formula & functional & remark & activation barrier from the adsorbed reactant [eV] \\
\hline
loss of H from the side group of cyclo[C(C(CH2)(CH3))CH(O)CHC(CH2)CHCH]* to the surface, giving cyclo[C(C(CH2)2)CH(O)CHC(CH2)CHCH]* + H*, on Ru(0001) & optB88-vdW//rev-vdW-DF2 & the same calculation in rev-vdW-DF2 missed its lab check & 0.16 \\
the reaction cyclo[C(CHCH2)CHCH(O)CHCHCH]* → cyclo[C(CCH2)CHCH(O)CHCHCH]* + H* on Mo(111) & optB88-vdW//rev-vdW-DF2 & the same calculation in rev-vdW-DF2 missed its lab check & 0.87 \\